[PBEsol ΔSCF on r2SCAN+rVV10 geometries] hydroxylated m-ZrO2(-111) slab with 4.5 bridge-bonded OH per nm² of surface, surface Zr atom (bonded to 6 O, and to Br of the adsorbate; 1.5 Å below the adsorbate-free surface's top heavy atom; one of 2 alike) beside intact adsorbed HfBr4, adsorbate coverage of 0.75 per nm² (remark: its lab check passed, but had no case like this; its calibration, in a metal, may not carry over; a bond of the surface opens; less sure for a transition metal in a compound): BE(Zr 3d5/2) relative to E_vac of the surface prior to adsorption (single-line experimental calibration) = 185.88 eV